Calculated properties

r2SCAN+rVV10 run on Ac2Ba2S5 [#64] finished: mean Bader charge (Ba) = 1.47 e, mean Bader charge (Ac) = 2.04 e, mean Bader charge (S) = -1.40 e
r2SCAN+rVV10 run on CdTl2Rb2Br6 [#12] finished: mean Bader charge (Rb) = 0.84 e, mean Bader charge (Tl) = 0.67 e, mean Bader charge (Cd) = 1.09 e, mean Bader charge (Br) = -0.69 e
r²SCAN run on Ag2SrF11 [#140] finished: mean Bader charge (Ag) = 1.92 e, mean Bader charge (Sr) = 1.79 e, mean Bader charge (F) = -0.51 e
r²SCAN run on Sm2OSeF2 [P63/m] finished: mean Bader charge (Sm) = 2.18 e, mean Bader charge (O) = -1.38 e, mean Bader charge (Se) = -1.32 e, mean Bader charge (F) = -0.83 e
r²SCAN run on Na2PdN4O8 [#33] finished: mean Bader charge (Na) = 0.91 e, mean Bader charge (Pd) = 0.86 e, mean Bader charge (N) = 0.49 e, mean Bader charge (O) = -0.58 e
r2SCAN+rVV10 run on C3H5KN2O5 [#58] finished: mean Bader charge (K) = 0.89 e, mean Bader charge (C) = 1.78 e, mean Bader charge (O) = -1.27 e, mean Bader charge (N) = -1.33 e, mean Bader charge (H) = 0.56 e
r²SCAN run on ordered Hf0.5Ti0.5P [#186] finished: mean Bader charge (Hf) = 1.76 e, mean Bader charge (Ti) = 1.52 e, mean Bader charge (P) = -1.64 e
r²SCAN run on Dy2Te4SO14 [P-1] finished: mean Bader charge (Dy) = 2.31 e, mean Bader charge (Te) = 2.43 e, mean Bader charge (S) = 4.08 e, mean Bader charge (O) = -1.32 e
r2SCAN+U run on PuMnZn2O6 [#15] finished: mean Bader charge (Zn) = 1.34 e, mean Bader charge (Mn) = 1.84 e, mean Bader charge (Pu) = 2.61 e, mean Bader charge (O) = -1.19 e
r²SCAN run on Al4ZrSc5 [#123] finished: mean Bader charge (Sc) = 1.25 e, mean Bader charge (Zr) = -0.82 e, mean Bader charge (Al) = -1.36 e
r²SCAN run on Ti4Ba2O9F2 [#12] finished: mean Bader charge (Ba) = 1.67 e, mean Bader charge (Ti) = 2.33 e, mean Bader charge (O) = -1.22 e, mean Bader charge (F) = -0.83 e
r²SCAN run on Cr5N6 [#193] finished: mean Bader charge (Cr) = 1.60 e, mean Bader charge (N) = -1.33 e